## the reaction AlHI* → AlH* + I* on Al/Rh-terminated RhAl(110)
harmonic transition-state theory on r²SCAN+rVV10//rev-vdW-DF2 results
remark: the same calculation in rev-vdW-DF2 missed its lab check on barriers
log10 of the backward rate constant in s⁻¹ (300 °C, per site at unit coverages): 6.8

## Al(CH$_3$CH(CH$_2$)CH$_3$)2(acac)* → Al(CH$_3$CH(CH$_2$)CH$_3$)(acac)* + CH$_3$CH(CH$_2$)CH$_3$* on the Al/Ir-terminated IrAl(110) surface, acac: acetylacetonate
harmonic transition-state theory on RPBE//rev-vdW-DF2 results
remark: DFT didn't follow the whole path
log10 of the backward rate constant in s⁻¹ (300 °C, per site at unit coverages): -3.6
log10 of the reaction probability per collision from the gas (300 °C): -23.3

## reaction BC* → B* + C* on Si-terminated C54-TiSi2(111)
harmonic transition-state theory on r²SCAN+rVV10//rev-vdW-DF2 results
remark: the same calculation in rev-vdW-DF2 missed its lab check on barriers; the surface itself rearranges; the saddle has no imaginary mode on a rigid slab
log10 of the backward rate constant in s⁻¹ (300 °C, per site at unit coverages): 2.8

## SiH(CH$_3$)$_3$* → Si(CH$_3$)$_3$* + H* on Co(0001)
harmonic transition-state theory on RPBE//rev-vdW-DF2 results
remark: the path may rise further; it probably has a faster way to split; only an estimate, as no saddle converged
log10 of the backward rate constant in s⁻¹ (300 °C, per site at unit coverages): 2.7
log10 of the reaction probability per collision from the gas (300 °C): -11.6

## H atom transfer from adsorbed CH$_3$NH$_2$ to the Si-terminated NbSi$_2$(10-12) surface, leaving CH$_2$NH$_2$*
harmonic transition-state theory on r²SCAN+rVV10//rev-vdW-DF2 results
remark: the same calculation in rev-vdW-DF2 missed its lab check on barriers
log10 of the backward rate constant in s⁻¹ (300 °C, per site at unit coverages): -2.1
log10 of the reaction probability per collision from the gas (300 °C): -6.1

## NH$_3$* + Br* → NH$_2$* + HBr* on the Si-terminated (10-11) surface of hexagonal MoSi$_2$
harmonic transition-state theory on RPBE//rev-vdW-DF2 results
log10 of the backward rate constant in s⁻¹ (300 °C, per site at unit coverages): 7.1

## TaCl$_5$(a) + H(a) → TaCl$_4$(a) + HCl(a) on Al$_3$Ta(110) (Al-terminated)
harmonic transition-state theory on optB88-vdW//rev-vdW-DF2 results
remark: the same calculation in rev-vdW-DF2 missed its lab check on barriers; the program warned about an electronic state; only an estimate, as no saddle converged
log10 of the backward rate constant in s⁻¹ (300 °C, per site at unit coverages): 6.8

## CCCC(ads) → CCC(ads) + C(ads) on θ-CuAl$_2$(001) with Al termination
harmonic transition-state theory on r²SCAN+rVV10//rev-vdW-DF2 results
remark: the same calculation in rev-vdW-DF2 missed its lab check on barriers; the surface itself rearranges; a much lower path may exist
log10 of the backward rate constant in s⁻¹ (300 °C, per site at unit coverages): 3.2

## surface reaction *HCl → *Cl + *H on the Mo(110) surface already carrying 8.9 chlorine atoms per nm², 1.12 nm² surface supercell
harmonic transition-state theory on optB88-vdW//rev-vdW-DF2 results
remark: the same calculation in rev-vdW-DF2 missed its lab check on clean surfaces' barriers; the layer rearranges into a higher form than its reference, and a lower one may exist; the barrier may be too high, as the path starts above the reactants' lowest state
log10 of the backward rate constant in s⁻¹ (300 °C, per site at unit coverages): 3.2

## Zn(C$_2$H$_5$)* + IrF$_6$* → Zn(C$_2$H$_5$)F* + IrF$_5$* on Ir(111)
harmonic transition-state theory on r²SCAN+rVV10//rev-vdW-DF2 results
remark: the same calculation in rev-vdW-DF2 missed its lab check on barriers
log10 of the backward rate constant in s⁻¹ (300 °C, per site at unit coverages): -2.3

## SiCl$_3$N(C(CH$_3$)(NCH$_3$))(CH$_3$)(a) fragmentation to SiCl$_2$N(C(CH$_3$)(NCH$_3$))(CH$_3$)(a) + Cl(a) on (111)-oriented NiSi$_2$ with a terminating layer of Si
harmonic transition-state theory on rev-vdW-DF2 results
remark: this method missed its lab check on barriers; the saddle is mainly another motion than the bond's breaking
log10 of the backward rate constant in s⁻¹ (300 °C, per site at unit coverages): -0.6
log10 of the reaction probability per collision from the gas (300 °C): -4.8

## SiI$_2$OC(CH$_3$)(CHC(CH$_3$)(O))(ads) → acac(ads) + SiI$_2$(ads) on NiSi(111) (Ni/Si-terminated), acac: acetylacetonate
harmonic transition-state theory on RPBE//rev-vdW-DF2 results
remark: the surface itself rearranges; a bond is so stretched that an adsorbate may be little more than its pieces
log10 of the backward rate constant in s⁻¹ (300 °C, per site at unit coverages): 3.6

## surface reaction O$_2$(ads) → 2 O(ads) on Ru(0001) with 1.9 preadsorbed EtCp ligands per nm², 1.59 nm² surface supercell
harmonic transition-state theory on rev-vdW-DF2 results
remark: this method missed its lab check on clean surfaces' barriers; no saddle, as the path falls straight to the products
log10 of the backward rate constant in s⁻¹ (300 °C, per site at unit coverages): -15.7

## SiF(CH$_3$)$_3$* → Si(CH$_3$)$_3$* + F* on W(110)
harmonic transition-state theory on RPBE//rev-vdW-DF2 results
log10 of the backward rate constant in s⁻¹ (300 °C, per site at unit coverages): 4.1
log10 of the reaction probability per collision from the gas (300 °C): -15.6

## dissociation of adsorbed SiFI into SiF* and I* on Si-terminated t-WSi$_2$(112) (tetragonal)
harmonic transition-state theory on rev-vdW-DF2 results
remark: this method missed its lab check on barriers; the surface itself rearranges; the saddle is mainly another motion than the bond's breaking
log10 of the backward rate constant in s⁻¹ (300 °C, per site at unit coverages): 9.8

## decomposition of adsorbed CH$_2$NC to adsorbed CH$_2$ and CN over the Mo/N-terminated (001) surface of β-Mo$_2$N
harmonic transition-state theory on rev-vdW-DF2 results
remark: this method missed its lab check on barriers
log10 of the backward rate constant in s⁻¹ (300 °C, per site at unit coverages): -1.1

## CHCHC(a) → CHC(a) + CH(a) at the Si-terminated TaSi$_2$(10-12) surface
harmonic transition-state theory on RPBE//rev-vdW-DF2 results
remark: a much lower path may exist
log10 of the backward rate constant in s⁻¹ (300 °C, per site at unit coverages): 0.0

## Zn(C$_2$H$_5$)Cl* → Zn(C$_2$H$_5$)* + Cl* on Rh(111)
harmonic transition-state theory on optB88-vdW//rev-vdW-DF2 results
remark: the same calculation in rev-vdW-DF2 missed its lab check on barriers; no saddle, as the path falls straight to the products; a reactant or product has no intact minimum
log10 of the backward rate constant in s⁻¹ (300 °C, per site at unit coverages): 10.0

## elementary step CNH* → NH* + C* on Al$_3$Sc(111) with mixed Al/Sc termination
harmonic transition-state theory on RPBE//rev-vdW-DF2 results
remark: an adsorbed atom has sunk below the surface
log10 of the backward rate constant in s⁻¹ (300 °C, per site at unit coverages): -4.5

## the reaction Ti(N(CH3)2)3(Cp)* → Ti(cyclo[CCHCHCHCH])(N(CH3)2)3* + H* on Al-terminated γ-TiAl(110)
harmonic transition-state theory on RPBE//rev-vdW-DF2 results
remark: may include the slab's own magnetism
log10 of the backward rate constant in s⁻¹ (300 °C, per site at unit coverages): -2.1
log10 of the reaction probability per collision from the gas (300 °C): -26.9

## SiH$_3$SiH$_2$SiH$_2$(a) → SiH$_3$SiH$_2$(a) + SiH$_2$(a) at the Si-terminated Mo$_5$Si$_3$(110) surface
harmonic transition-state theory on optB88-vdW//rev-vdW-DF2 results
remark: the same calculation in rev-vdW-DF2 missed its lab check on barriers
log10 of the backward rate constant in s⁻¹ (300 °C, per site at unit coverages): 1.3

## splitting of surface-bound Si$_3$H$_8$ into surface-bound SiH$_3$SiH$_2$ and SiH$_3$ on the Si-terminated (210) face of TiSi (b shortest, a longest)
harmonic transition-state theory on rev-vdW-DF2 results
remark: this method missed its lab check on barriers; it probably has a faster way to split
log10 of the backward rate constant in s⁻¹ (300 °C, per site at unit coverages): 6.6
log10 of the reaction probability per collision from the gas (300 °C): 0.0

## NH$_3$(a) + F(a) → NH$_2$(a) + HF(a) on Al$_3$Ti(110) (Al-terminated)
harmonic transition-state theory on RPBE//rev-vdW-DF2 results
log10 of the backward rate constant in s⁻¹ (300 °C, per site at unit coverages): 7.7